First-principles data

With r2SCAN ΔSCF on r2SCAN+rVV10 geometries, we obtain for a Nb atom (bonded to 5 Cl, and to O of the surface) of intact adsorbed NbCl5 on OH/H-terminated Si(100)-(2×1) (one of each per dimer, all OH on the same side of the dimer row) (adsorbate coverage of 0.85 per nm²) (remark: not checked against measurements; the surface is metastable, as it has a lower form; less sure for a transition metal in a compound) a Nb 3d5/2 initial-state shift vs. Nb bound to 5 Cl in NbCl5(g) of -0.62 eV. With rev-vdW-DF2, we obtain for MoHCp(CO)3 adsorbed on Mo(110) precovered with 1.7 (Cp) per nm² (1.75 nm² surface supercell) (remark: this method missed its lab check on clean surfaces; an adsorbed state may be short-lived; it may split as it lands) an energy of adsorption (negative = exothermic) of -5.63 eV. Calculations on Mn on the Si site at the (111) twin boundary in MnP-type NiSi (GB solute coverage = 2.63 atoms nm⁻²) with PBEsol (remark: the solute's site lies off the boundary plane; the solute changed the boundary's structure) yield a moment on the Mn solute atom of 3.40 μB. With RPBE, we obtain for nickel segregated at the Rh(111)∥TiN(001) coincidence interface (1.00 nm² of interface per solute atom, surface cell ratio 16:11, relative rotation 4.3°, residual TiN strain 2.4% / -0.8%) (remark: the same calculation in r2SCAN missed its lab check; an idealized interface, with no sites tried inside the TiN) a Rice-Wang change in work of separation per solute atom, solute on the TiN fracture surface (negative if embrittling) of 1.85 eV.